Computed values

Formula  Symmetry  Theory  Result
ordered Ba0.5Ca0.5Au2Bi  R-3m, #166  r2SCAN+rVV10  field gradient's asymmetry (Ba) 0.00; quadrupole coupling size (Ba) 0.255 MHz; highest NQR line (Ba) 0.127 MHz
Hf-Au-Al compound Hf2AuAl2  P4/mbm, #127  r²SCAN  field gradient's asymmetry (Hf) 0.01; field gradient Vzz (Au) -2.86 ×10²¹ V/m²; field gradient's asymmetry (Au) 0.00
Ba-Ni-Rh compound Ba6NiRh  R-3, #148  r²SCAN  field gradient's asymmetry (Rh) 0.00
Nb-Ni-Ir compound Nb2NiIr  P4/mmm, #123  r²SCAN  field gradient's asymmetry (Nb) 0.18
Nb-Rh-Ir compound Nb2RhIr3  Cmmm, #65  r²SCAN  field gradient's asymmetry (Nb) 0.13; field gradient's asymmetry (Rh) 0.86
V-Cr-Pt compound V6CrPt  Amm2, #38  r²SCAN  field gradient's asymmetry (Cr) 0.04; field gradient Vzz (Pt) 27.6 ×10²¹ V/m²; field gradient's asymmetry (Pt) 0.11
LaYIr2Ga4  Amm2  r²SCAN  field gradient's asymmetry (La) 0.51
Mn2Fe2IrPtAl2  P-4m2, #115  r²SCAN  field gradient's asymmetry (Mn) 0.10; field gradient Vzz (Ir) 9.35 ×10²¹ V/m²; field gradient's asymmetry (Ir) 0.93
HfPtSi2  Cmcm  r²SCAN  field gradient's asymmetry (Hf) 0.87; field gradient Vzz (Pt) -11.4 ×10²¹ V/m²; field gradient's asymmetry (Pt) 0.05
Pd-Ag-Au compound Pd2Ag5Au4  P2/m, #10  r²SCAN  field gradient's asymmetry (Pd) 0.27
Y2CoIrGa  Imm2  r²SCAN  field gradient's asymmetry (Co) 0.60
MnRh2Pt  P4/mmm  r²SCAN  field gradient's asymmetry (Mn) 0.19
Co-Ni-Pt compound Co5NiPt2  Pbam, #55  r²SCAN  field gradient's asymmetry (Ni) 0.25; field gradient Vzz (Pt) 0.92 ×10²¹ V/m²; field gradient's asymmetry (Pt) 0.80
LuPtSi  Pnma  r²SCAN  field gradient's asymmetry (Lu) 0.16; field gradient Vzz (Pt) 16.7 ×10²¹ V/m²; field gradient's asymmetry (Pt) 0.07
Cr2IrAl2B2  Cmmm  r²SCAN  field gradient's asymmetry (B) 0.50
silver nickel gold oxide (AgNiAuO4)  Imma, #74  r2SCAN+U  field gradient's asymmetry (Ag) 0.40